Calculated properties

TaMo2Ga2B4 (space group Pmma), (001) surface
functional: DFT-r2SCAN
surface energy: 1.38 J/m²